First-principles data

According to r2SCANh, Ba2SnPoO6 (#87) has a formation enthalpy of -2.19 eV/atom.